Compound & Space group & Case & Functional & Remark & Result \\
\hline
La2YIn3Se4S2 & P-1 & - & SOGGA & doubtful: it includes the strain energy of another functional's geometry & energy of mixing from La2YIn3S6 and La2YIn3Se6 in the C2/m structure -1.643 meV/atom \\
W$_{5}$Nb$_{2}$Ta & No. 139 & molybdenum on the tantalum site, 1/4 substitution & r2SCAN-L & - & substitution energy 0.06 eV \\